Relaxed structures from a DFT study of AsH3 adsorbed on GaN(0001), with NH2 on three in four of the top Ga atoms and NH3 on the rest

They can include metastable forms and reference structures, such as a clean host or a free molecule. Learned potentials proposed many of the starting structures, and made any amorphous part.

A slab (AsGa48H39N60), relaxed in r2SCAN+rVV10 with the first 57 atoms held:
148
Lattice="11.0056 0 0 -5.5028 9.5311 0 0 0 29" pbc="T T F"
H 1.828 0.011 5
H -0.904 1.588 5
H 1.828 3.165 5
H 7.331 3.188 5
H 4.598 4.766 5
H 7.33 6.342 5
H 1.827 6.365 5
H -0.904 7.942 5
H 1.828 9.52 5
N 7.339 0.003 6.02
N 4.586 1.588 5.954
N 10.085 1.588 6.02
N 1.836 3.18 6.02
N 7.339 3.174 6.02
N -0.917 4.766 5.954
N 4.582 4.766 6.02
N -3.667 6.357 6.02
N 1.836 6.351 6.02
N -0.921 7.942 6.02
N 4.586 7.943 5.954
N -3.667 9.528 6.02
Ga 3.708 0.068 6.603
Ga 0.917 1.588 6.64
Ga 6.341 1.589 6.604
Ga 3.708 3.109 6.603
Ga -1.795 3.245 6.604
Ga 0.839 4.766 6.603
Ga 6.42 4.766 6.64
Ga -1.795 6.286 6.603
Ga 3.708 6.422 6.603
Ga 0.917 7.943 6.64
Ga 6.342 7.943 6.603
Ga 3.708 9.463 6.604
N 3.668 0 8.56
N 9.171 0 8.56
N 0.917 1.589 8.56
N 6.42 1.589 8.56
N -1.834 3.177 8.56
N 3.668 3.177 8.56
N 0.917 4.766 8.56
N 6.42 4.766 8.56
N -1.834 6.354 8.56
N 3.668 6.354 8.56
N -4.586 7.943 8.56
N 0.917 7.943 8.56
Ga 1.834 0 9.198
Ga 7.337 0 9.198
Ga -0.917 1.589 9.198
Ga 4.586 1.589 9.198
Ga 1.834 3.177 9.198
Ga 7.337 3.177 9.198
Ga -0.917 4.766 9.198
Ga 4.586 4.766 9.198
Ga -3.668 6.354 9.198
Ga 1.834 6.354 9.198
Ga -0.917 7.943 9.198
Ga 4.586 7.943 9.198
N 1.836 0.003 11.144
N -0.912 1.586 11.138
N 4.586 1.587 11.146
N 1.831 3.171 11.136
N 7.337 3.183 11.138
N -0.92 4.766 11.146
N 4.592 4.765 11.136
N 1.832 6.36 11.136
N 7.334 6.354 11.145
N -0.916 7.94 11.144
N 4.588 7.945 11.146
N 1.829 9.529 11.137
Ga 9.164 0.005 11.782
Ga 0.917 1.588 11.804
Ga 6.427 1.593 11.782
Ga 3.665 3.182 11.777
Ga 9.171 3.169 11.782
Ga 0.922 4.766 11.775
Ga 6.421 4.766 11.804
Ga 3.667 6.349 11.775
Ga -1.839 6.356 11.792
Ga -4.581 7.947 11.791
Ga 0.916 7.944 11.802
Ga -1.833 9.526 11.792
N 9.156 0.005 13.723
N 0.917 1.587 13.743
N 6.432 1.599 13.724
N 3.663 3.186 13.715
N 9.174 3.162 13.724
N 0.926 4.766 13.712
N 6.421 4.767 13.744
N 3.666 6.345 13.712
N -1.845 6.35 13.746
N 0.915 7.945 13.74
N -4.583 7.954 13.745
N -1.825 9.524 13.746
Ga 4.592 1.603 14.286
Ga -0.908 4.753 14.286
Ga 4.572 7.942 14.284
Ga 1.844 0.015 14.406
Ga 7.324 0.002 14.399
Ga 10.093 1.575 14.4
Ga 1.832 3.179 14.393
Ga 7.346 3.188 14.399
Ga 4.585 4.764 14.395
Ga 1.838 6.356 14.382
Ga 7.32 6.356 14.406
Ga -0.909 7.927 14.405
N 7.178 0.065 16.314
N 1.986 0.165 16.308
N 10.104 1.414 16.313
N 4.642 1.698 16.278
N 1.736 3.2 16.306
N 7.476 3.275 16.313
N -0.858 4.656 16.279
N 4.612 4.672 16.308
N 1.886 6.415 16.295
N 7.12 6.4 16.308
N -0.848 7.73 16.308
N 4.468 7.94 16.273
H 4.687 2.702 16.54
H -0.011 4.114 16.541
H 3.579 7.481 16.543
H 5.481 1.183 16.593
H 3.782 1.285 16.649
H 1.839 2.222 16.59
H -1.724 4.183 16.587
H 5.405 5.252 16.593
H 0.981 6.81 16.566
H 4.493 8.924 16.59
H 8.038 0.433 16.713
H -0.069 1.865 16.682
H 9.347 1.966 16.707
H 7.372 2.342 16.705
H 2.564 3.641 16.698
H 6.669 3.772 16.68
H 3.813 5.164 16.699
H 1.848 5.47 16.668
H -0.788 5.603 16.657
H -3.657 7.3 16.712
H 5.251 7.403 16.651
H -1.743 7.476 16.707
H 1.641 8.646 16.674
H -2.853 9.043 16.706
H 1.119 0.09 16.829
H 7.616 5.685 16.828
H -0.484 8.522 16.827
H 1.068 7.495 19.111
H 2.091 5.58 19.295
As 2.468 7.037 19.47
H 2.13 6.997 20.953

A slab (AsGa48H39N60), relaxed in r2SCAN+rVV10 with the first 57 atoms held:
148
Lattice="11.0056 0 0 -5.5028 9.5311 0 0 0 29" pbc="T T F"
H 1.828 0.011 5
H -0.904 1.588 5
H 1.828 3.165 5
H 7.331 3.188 5
H 4.598 4.766 5
H 7.33 6.342 5
H 1.827 6.365 5
H -0.904 7.942 5
H 1.828 9.52 5
N 7.339 0.003 6.02
N 4.586 1.588 5.954
N 10.085 1.588 6.02
N 1.836 3.18 6.02
N 7.339 3.174 6.02
N -0.917 4.766 5.954
N 4.582 4.766 6.02
N -3.667 6.357 6.02
N 1.836 6.351 6.02
N -0.921 7.942 6.02
N 4.586 7.943 5.954
N -3.667 9.528 6.02
Ga 3.708 0.068 6.603
Ga 0.917 1.588 6.64
Ga 6.341 1.589 6.604
Ga 3.708 3.109 6.603
Ga -1.795 3.245 6.604
Ga 0.839 4.766 6.603
Ga 6.42 4.766 6.64
Ga -1.795 6.286 6.603
Ga 3.708 6.422 6.603
Ga 0.917 7.943 6.64
Ga 6.342 7.943 6.603
Ga 3.708 9.463 6.604
N 3.668 0 8.56
N 9.171 0 8.56
N 0.917 1.589 8.56
N 6.42 1.589 8.56
N -1.834 3.177 8.56
N 3.668 3.177 8.56
N 0.917 4.766 8.56
N 6.42 4.766 8.56
N -1.834 6.354 8.56
N 3.668 6.354 8.56
N -4.586 7.943 8.56
N 0.917 7.943 8.56
Ga 1.834 0 9.198
Ga 7.337 0 9.198
Ga -0.917 1.589 9.198
Ga 4.586 1.589 9.198
Ga 1.834 3.177 9.198
Ga 7.337 3.177 9.198
Ga -0.917 4.766 9.198
Ga 4.586 4.766 9.198
Ga -3.668 6.354 9.198
Ga 1.834 6.354 9.198
Ga -0.917 7.943 9.198
Ga 4.586 7.943 9.198
N 1.836 0.003 11.144
N -0.912 1.586 11.137
N 4.586 1.586 11.146
N 1.83 3.172 11.136
N 7.337 3.183 11.137
N -0.92 4.766 11.146
N 4.592 4.765 11.136
N 1.832 6.361 11.136
N 7.333 6.354 11.144
N -0.915 7.94 11.144
N 4.587 7.944 11.146
N 1.829 9.528 11.138
Ga 9.164 0.004 11.782
Ga 0.916 1.587 11.802
Ga 6.427 1.593 11.783
Ga 3.665 3.182 11.776
Ga 9.171 3.169 11.781
Ga 0.923 4.767 11.775
Ga 6.421 4.766 11.804
Ga 3.667 6.349 11.777
Ga -1.84 6.357 11.791
Ga -4.582 7.947 11.792
Ga 0.916 7.944 11.804
Ga -1.833 9.526 11.792
N 9.156 0.005 13.723
N 0.917 1.586 13.741
N 6.432 1.6 13.724
N 3.663 3.185 13.714
N 9.175 3.161 13.722
N 0.927 4.768 13.713
N 6.422 4.767 13.744
N 3.665 6.345 13.714
N -1.845 6.351 13.744
N 0.915 7.944 13.743
N -4.584 7.954 13.746
N -1.825 9.525 13.747
Ga 4.592 1.603 14.288
Ga -0.909 4.754 14.282
Ga 4.571 7.941 14.286
Ga 1.844 0.014 14.406
Ga 7.323 0.003 14.399
Ga 10.093 1.575 14.398
Ga 1.831 3.179 14.386
Ga 7.347 3.188 14.4
Ga 4.585 4.763 14.393
Ga 1.837 6.356 14.392
Ga 7.32 6.356 14.405
Ga -0.91 7.927 14.406
N 7.182 0.072 16.313
N 1.985 0.165 16.308
N 10.109 1.417 16.311
N 4.649 1.697 16.28
N 1.746 3.194 16.299
N 7.483 3.277 16.314
N -0.853 4.662 16.272
N 4.619 4.669 16.306
N 1.904 6.427 16.306
N 7.12 6.405 16.308
N -0.847 7.728 16.308
N 4.464 7.938 16.277
H 4.697 2.701 16.542
H -0.007 4.12 16.531
H 3.572 7.475 16.539
H 5.489 1.182 16.59
H 1.855 2.214 16.576
H -1.717 4.19 16.587
H 5.413 5.249 16.588
H -0.779 5.61 16.649
H 1.002 6.818 16.591
H 5.251 7.4 16.649
H 4.49 8.922 16.591
H 8.042 0.447 16.704
H 3.793 1.287 16.66
H -0.057 1.86 16.674
H 9.36 1.979 16.707
H 7.378 2.345 16.706
H 2.58 3.633 16.681
H 6.677 3.775 16.683
H 3.822 5.158 16.703
H 1.882 5.488 16.694
H -3.655 7.307 16.704
H -1.742 7.478 16.71
H 1.652 8.655 16.679
H -2.846 9.053 16.708
H 1.121 0.086 16.832
H 7.62 5.693 16.829
H -0.476 8.515 16.828
H -0.224 3.096 18.982
H 1.059 4.856 19.01
As 1.136 3.443 19.557
H 0.514 3.873 20.878

A slab (AsGa48H39N60), relaxed in r2SCAN+rVV10 with the first 57 atoms held:
148
Lattice="11.0056 0 0 -5.5028 9.5311 0 0 0 29" pbc="T T F"
H 1.828 0.011 5
H -0.904 1.588 5
H 1.828 3.165 5
H 7.331 3.188 5
H 4.598 4.766 5
H 7.33 6.342 5
H 1.827 6.365 5
H -0.904 7.942 5
H 1.828 9.52 5
N 7.339 0.003 6.02
N 4.586 1.588 5.954
N 10.085 1.588 6.02
N 1.836 3.18 6.02
N 7.339 3.174 6.02
N -0.917 4.766 5.954
N 4.582 4.766 6.02
N -3.667 6.357 6.02
N 1.836 6.351 6.02
N -0.921 7.942 6.02
N 4.586 7.943 5.954
N -3.667 9.528 6.02
Ga 3.708 0.068 6.603
Ga 0.917 1.588 6.64
Ga 6.341 1.589 6.604
Ga 3.708 3.109 6.603
Ga -1.795 3.245 6.604
Ga 0.839 4.766 6.603
Ga 6.42 4.766 6.64
Ga -1.795 6.286 6.603
Ga 3.708 6.422 6.603
Ga 0.917 7.943 6.64
Ga 6.342 7.943 6.603
Ga 3.708 9.463 6.604
N 3.668 0 8.56
N 9.171 0 8.56
N 0.917 1.589 8.56
N 6.42 1.589 8.56
N -1.834 3.177 8.56
N 3.668 3.177 8.56
N 0.917 4.766 8.56
N 6.42 4.766 8.56
N -1.834 6.354 8.56
N 3.668 6.354 8.56
N -4.586 7.943 8.56
N 0.917 7.943 8.56
Ga 1.834 0 9.198
Ga 7.337 0 9.198
Ga -0.917 1.589 9.198
Ga 4.586 1.589 9.198
Ga 1.834 3.177 9.198
Ga 7.337 3.177 9.198
Ga -0.917 4.766 9.198
Ga 4.586 4.766 9.198
Ga -3.668 6.354 9.198
Ga 1.834 6.354 9.198
Ga -0.917 7.943 9.198
Ga 4.586 7.943 9.198
N 1.836 0.004 11.145
N -0.912 1.586 11.137
N 4.586 1.587 11.146
N 1.83 3.172 11.136
N 7.337 3.183 11.137
N -0.92 4.766 11.146
N 4.592 4.765 11.136
N 1.832 6.36 11.136
N 7.334 6.354 11.145
N -0.916 7.94 11.144
N 4.588 7.944 11.146
N 1.829 9.529 11.137
Ga 9.165 0.005 11.781
Ga 0.917 1.588 11.804
Ga 6.427 1.594 11.781
Ga 3.664 3.182 11.777
Ga 9.171 3.169 11.782
Ga 0.923 4.766 11.776
Ga 6.421 4.766 11.805
Ga 3.667 6.349 11.775
Ga -1.84 6.356 11.792
Ga -4.581 7.947 11.792
Ga 0.916 7.944 11.801
Ga -1.833 9.526 11.792
N 9.156 0.005 13.722
N 0.917 1.587 13.744
N 6.431 1.601 13.722
N 3.662 3.186 13.715
N 9.175 3.161 13.723
N 0.926 4.767 13.713
N 6.421 4.768 13.744
N 3.666 6.345 13.713
N -1.845 6.35 13.746
N 0.914 7.945 13.74
N -4.583 7.955 13.745
N -1.825 9.525 13.746
Ga 4.592 1.603 14.287
Ga -0.909 4.753 14.286
Ga 4.571 7.942 14.284
Ga 1.844 0.015 14.406
Ga 7.323 0.004 14.395
Ga 10.093 1.575 14.4
Ga 1.832 3.18 14.394
Ga 7.346 3.189 14.4
Ga 4.584 4.763 14.395
Ga 1.837 6.356 14.384
Ga 7.32 6.356 14.406
Ga -0.91 7.928 14.405
N 7.177 0.07 16.308
N 1.986 0.165 16.308
N 10.102 1.411 16.314
N 4.643 1.699 16.278
N 1.732 3.198 16.307
N 7.479 3.275 16.313
N -0.856 4.656 16.278
N 4.621 4.665 16.306
N 1.89 6.426 16.297
N 7.12 6.403 16.308
N -0.848 7.728 16.309
N 4.463 7.936 16.275
H 4.691 2.704 16.538
H -0.009 4.114 16.54
H 3.571 7.473 16.535
H 5.482 1.183 16.591
H 1.839 2.221 16.589
H -1.723 4.184 16.588
H 5.412 5.248 16.591
H 0.982 6.813 16.57
H 4.488 8.92 16.59
H 8.04 0.435 16.705
H 3.784 1.288 16.651
H -0.069 1.86 16.681
H 9.348 1.969 16.706
H 7.376 2.341 16.703
H 2.554 3.645 16.704
H 6.67 3.769 16.681
H 3.824 5.142 16.717
H 1.867 5.485 16.68
H -0.786 5.604 16.655
H -3.655 7.303 16.71
H 5.247 7.397 16.65
H -1.743 7.47 16.706
H 1.637 8.651 16.667
H -2.85 9.047 16.706
H 1.119 0.086 16.828
H 7.613 5.687 16.829
H -0.485 8.516 16.833
H 2.195 8.287 18.969
H 1.065 6.45 19.255
As 2.49 6.9 19.507
H 2.152 7.333 20.927

A slab (AsGa48H39N60), relaxed in r2SCAN+rVV10 with the first 57 atoms held:
148
Lattice="11.0056 0 0 -5.5028 9.5311 0 0 0 29" pbc="T T F"
H 1.828 0.011 5
H -0.904 1.588 5
H 1.828 3.165 5
H 7.331 3.188 5
H 4.598 4.766 5
H 7.33 6.342 5
H 1.827 6.365 5
H -0.904 7.942 5
H 1.828 9.52 5
N 7.339 0.003 6.02
N 4.586 1.588 5.954
N 10.085 1.588 6.02
N 1.836 3.18 6.02
N 7.339 3.174 6.02
N -0.917 4.766 5.954
N 4.582 4.766 6.02
N -3.667 6.357 6.02
N 1.836 6.351 6.02
N -0.921 7.942 6.02
N 4.586 7.943 5.954
N -3.667 9.528 6.02
Ga 3.708 0.068 6.603
Ga 0.917 1.588 6.64
Ga 6.341 1.589 6.604
Ga 3.708 3.109 6.603
Ga -1.795 3.245 6.604
Ga 0.839 4.766 6.603
Ga 6.42 4.766 6.64
Ga -1.795 6.286 6.603
Ga 3.708 6.422 6.603
Ga 0.917 7.943 6.64
Ga 6.342 7.943 6.603
Ga 3.708 9.463 6.604
N 3.668 0 8.56
N 9.171 0 8.56
N 0.917 1.589 8.56
N 6.42 1.589 8.56
N -1.834 3.177 8.56
N 3.668 3.177 8.56
N 0.917 4.766 8.56
N 6.42 4.766 8.56
N -1.834 6.354 8.56
N 3.668 6.354 8.56
N -4.586 7.943 8.56
N 0.917 7.943 8.56
Ga 1.834 0 9.198
Ga 7.337 0 9.198
Ga -0.917 1.589 9.198
Ga 4.586 1.589 9.198
Ga 1.834 3.177 9.198
Ga 7.337 3.177 9.198
Ga -0.917 4.766 9.198
Ga 4.586 4.766 9.198
Ga -3.668 6.354 9.198
Ga 1.834 6.354 9.198
Ga -0.917 7.943 9.198
Ga 4.586 7.943 9.198
N 1.836 0.003 11.144
N -0.912 1.586 11.137
N 4.587 1.586 11.146
N 1.83 3.172 11.136
N 7.337 3.183 11.138
N -0.92 4.766 11.146
N 4.592 4.766 11.136
N 1.832 6.361 11.136
N 7.334 6.354 11.144
N -0.915 7.94 11.145
N 4.587 7.944 11.147
N 1.829 9.528 11.138
Ga 9.164 0.004 11.782
Ga 0.916 1.587 11.802
Ga 6.427 1.593 11.782
Ga 3.666 3.182 11.775
Ga 9.171 3.169 11.782
Ga 0.923 4.768 11.775
Ga 6.421 4.766 11.804
Ga 3.666 6.349 11.777
Ga -1.84 6.356 11.791
Ga -4.582 7.946 11.792
Ga 0.917 7.944 11.804
Ga -1.833 9.526 11.792
N 9.156 0.005 13.724
N 0.916 1.585 13.74
N 6.432 1.599 13.724
N 3.664 3.185 13.712
N 9.175 3.162 13.723
N 0.926 4.768 13.712
N 6.422 4.767 13.743
N 3.664 6.345 13.715
N -1.845 6.351 13.745
N 0.915 7.943 13.744
N -4.584 7.954 13.746
N -1.825 9.525 13.746
Ga 4.592 1.603 14.286
Ga -0.909 4.754 14.284
Ga 4.57 7.941 14.286
Ga 1.844 0.015 14.405
Ga 7.323 0.002 14.399
Ga 10.094 1.576 14.399
Ga 1.832 3.18 14.382
Ga 7.346 3.188 14.399
Ga 4.585 4.763 14.393
Ga 1.837 6.355 14.395
Ga 7.32 6.356 14.406
Ga -0.91 7.927 14.406
N 7.183 0.072 16.313
N 1.984 0.166 16.308
N 10.112 1.419 16.314
N 4.651 1.695 16.279
N 1.756 3.192 16.295
N 7.48 3.278 16.313
N -0.856 4.664 16.273
N 4.615 4.67 16.307
N 1.903 6.424 16.308
N 7.119 6.403 16.308
N -0.848 7.732 16.308
N 4.464 7.937 16.278
H 4.696 2.699 16.541
H -0.014 4.124 16.543
H 3.571 7.474 16.54
H 5.493 1.181 16.587
H 1.866 2.211 16.566
H -1.72 4.194 16.59
H 5.411 5.247 16.589
H 1.004 6.82 16.594
H 5.251 7.399 16.649
H 4.49 8.921 16.593
H 8.043 0.448 16.705
H 3.795 1.282 16.657
H -0.054 1.865 16.675
H 9.363 1.979 16.713
H 7.38 2.346 16.707
H 2.595 3.631 16.667
H 6.674 3.774 16.682
H 3.82 5.166 16.698
H 1.876 5.486 16.699
H -0.782 5.611 16.652
H -3.654 7.304 16.707
H -1.742 7.48 16.712
H 1.653 8.656 16.68
H -2.851 9.049 16.707
H 1.117 0.086 16.828
H 7.618 5.69 16.828
H -0.477 8.519 16.828
H 1.218 2.003 19.138
H 2.434 3.806 19.269
As 0.972 3.461 19.474
H 1.191 3.208 20.959
